Calculated properties

formula, space group, system, theory, remark, ⁸⁹Y Fermi contact coupling a_iso [MHz], axial component b of the ⁸⁹Y hyperfine tensor (where A∥ = a + 2b) [MHz]
β-Si3N4, P63/m, "Y on Si's site, charge 0, spin 1/2, about Cs symmetry, nucleus: Y with 5 N at 2.08 to 2.84 Å, part of the defect, 2.17 Å from the atom with the most spin", DD-PBE0 on HSE06 geometries, the isotropic part lacks core polarization, 7.66, -1.97
cubic yttria, #206, "N-on-O substitution, charge 0, spin 1/2, about C1 symmetry, nucleus: Y with 5 O at 2.24 to 2.35 Å and 1 N at 2.32 Å, 2.32 Å from the atom with the most spin", r2SCAN on HSE06 geometries, the isotropic part lacks core polarization, 6.95, -0.42
α-quartz SiO2, P3221, "Y on Si's site, charge +1, spin 1, about C1 symmetry, nucleus: Y with 7 O at 1.99 to 2.74 Å, part of the defect, 3.24 Å from the atom with the most spin", PBEsol on HSE06 geometries, "a lower, rearranged state exists; the isotropic part lacks core polarization", 3.23, -0.07